1. trigonal Cs2Sr(TeO4)(TeO3) (P3m1): r²SCAN bulk modulus 28 GPa
2. trigonal RbK5Si6B18 (P-3m1): r²SCAN bulk modulus 97 GPa
3. orthorhombic Mg2VO3 (Pmma): r2SCAN+U bulk modulus 172 GPa
4. orthorhombic V3(PO4)2 (Cmce): r2SCAN+U bulk modulus 154 GPa
5. CuCo2O3 (P63mc): r2SCAN+U bulk modulus 152 GPa
6. SrLa2Te4 (I-42d): r²SCAN bulk modulus 45 GPa
7. tetragonal NaCuIn2Te4 (I-4): r2SCAN+rVV10 bulk modulus 38 GPa
8. triclinic Mn2Si3O8 (P-1): r²SCAN bulk modulus 46 GPa
9. tetragonal MnTlAs (P4/nmm): r²SCAN bulk modulus 26 GPa
10. rhombohedral Li2Mn5Al3 (R-3m): r²SCAN bulk modulus 69 GPa
11. cubic CrS (F-43m): r²SCAN bulk modulus 74 GPa
12. monoclinic FeWCl6 (Cm): r2SCAN+U+rVV10 bulk modulus 15 GPa